DFT results

Compound  Space group  Case  Theory  Lowest optical phonon at the zone centre (negative if imaginary) [cm⁻¹]
Ba2HgO3  C2/c  -  GGA-PBE  30.12
InCu3O2  R-3m  -  GGA-PBEsol  73.91
ottemannite Sn2S3  Pnma  +1% (010) biaxial strain  rVV10  28.18
LaPtSb  F-43m  -  PET-OMat-S (machine-learned potential)  83.57
InGa2As3  P3m1  -  r²SCAN  46.34
argutite (GeO2)  -  -  DFT-LDA  143.9
ordered Cd0.25Zn0.25Hg0.5Te  P-42m  -  Stillinger-Weber (force field)  56.28
ordered Hf0.5Zr0.5Ge0.5Si0.5O4  P-1  -  PET-MAD-S 1.6 (machine-learned potential)  80.45
hexagonal close-packed Ir  -  -1% (0001) biaxial strain  GFN1-xTB (tight binding)  64.65
ordered Ga0.5Al0.5P  P3m1  pressurized to 0.5 GPa  SevenNet-l3i5+D3(BJ) (machine-learned potential)  95.35
ZnSe  -  +1% (111) biaxial strain  GGA-PBE  188.7
YNbSi2  Pmc2_1  -  PET-OMAD-S (machine-learned potential)  125.0
Co2ZrSi6  I4/mmm  -  SevenNet-0 (machine-learned potential)  87.66
WCu  P4/mmm  -3% (001) biaxial strain  GGA-PBEsol  150.0
ordered Ga0.5Al0.5P0.25As0.75  P-4m2  -  GGA-PBEsol  70.44
C14 TaMn2  -  +1.6% (0001) biaxial strain  CHGNet 0.3.0 (machine-learned potential)  24.62